Computed values

Compound	Space group	System	Functional	Result
(010)-oriented AuGaO3 surface	Cc, no. 9	12.5-Å-thick slab	DFT (PBEsol)	ionization potential (IP) 6.33 eV
(100)-oriented Zr3Ga2 surface	P4/mbm, no. 127	3.6-Å-thick slab	DFT-LDA	average DOS within approximately ±0.2 eV of the Fermi level 1.561 states/eV per atom
WN	P-3m1, no. 164	neutral nitrogen monovacancy, supercell of 36 atoms	DFT (PBE)	average DOS within approximately ±0.4 eV of the Fermi level 0.393 states/eV per atom
BeGeAs2	R3m	Sb substituting for Ge, 1 in 7	DFT (PBE)	substitutional energy 0.97 eV